Crystal & Space group & Theory & Result \\
\hline
KCaPuCl$_{6}$ (potassium calcium plutonium chloride) & P-31c, #163 & r2SCAN+U & E$_{f}$ -2.50 eV per atom \\
C$_{4}$H$_{12}$I$_{5}$N & C2/c, #15 & r2SCAN+rVV10 & m*$_{DOS}$ (electrons) 1.8 m_0; 300 K effective density of conduction-band states N$_{C}$ 6e+19 cm⁻³; energy separation between the two lowest conduction bands 0.00 eV; effective mass of a hole (m*$_{h}$) 2.5 m_0; DOS effective mass m*$_{DOS}$ (holes) 4.8 m_0; 300 K effective density of valence-band states N$_{V}$ 2.6e+20 cm⁻³ \\
Yb$_{2}$ZnOsO$_{6}$ (ytterbium zinc osmium oxide) & C2/m, #12 & r2SCAN & bulk elastic modulus 165 GPa \\
Cs$_{2}$RbTlF$_{6}$ (cesium rubidium thallium fluoride) & Fm-3m, #225 & r2SCAN & d$_{NN}$(Tl–F) 2.16 angstrom; d$_{NN}$(Rb–F) 2.64 angstrom; d$_{NN}$(Cs–F) 3.40 angstrom \\
Ca$_{2}$HfZrP$_{4}$ (calcium hafnium zirconium phosphide) & P2/m, #10 & r2SCAN & ω$_{p}$ 1.85 eV; RMS Fermi velocity 5.15 ×10⁵ m/s; ρ$_{0λ}$ product 76.8 ×10⁻¹⁶ Ω m²; lowest plasma frequency ω$_{p}$ 1.62 eV; plasma frequency along the direction where it is highest 2.04 eV; electrical resistivity times electron mean free path (ρ·λ) for transport along the best axis 63.8 ×10⁻¹⁶ Ω m² \\
TiTaPdCu & P4mm & r2SCAN & D(E$_{F}$) 0.54 per eV per atom \\
intermetallic CoRh$_{2}$Ir & Pmmm, #47 & r2SCAN & D(E$_{F}$) 1.15 per eV per atom \\
YAuSe$_{2}$ (yttrium gold selenide) & Ima2, #46 & r2SCAN & effective mass of electrons 0.28 m_0 \\
NiLaAsO & P4/nmm, #129 & r2SCAN & wavelength at the reflectance minimum 490 nm; reflectivity at the dip wavelength 28 % \\
Sc$_{4}$As$_{3}$ (scandium arsenide) & I-43d, #220 & r2SCAN & d$_{NN}$(Sc–As) 2.72 angstrom \\
intermetallic Sc$_{3}$Pt$_{4}$Ga$_{4}$ & Immm, #71 & r2SCAN & unscreened Drude plasma energy 3.96 eV; smallest principal value of unscreened ħω_p 3.10 eV; lowest plasmon frequency 13.31 eV; plasmonic figure of merit −ε′/ε″ at 633 nm 0.05; solar absorptivity of the opaque material 39 %; VLT (10 nm film) 25 % \\
Sr$_{3}$Nb$_{2}$VO$_{9}$ (strontium niobium vanadium oxide) & P-3m1, #164 & r2SCAN+U & ab-plane effective electron mass 0.70 m_0; electron m* (∥ c) 0.72 m_0 \\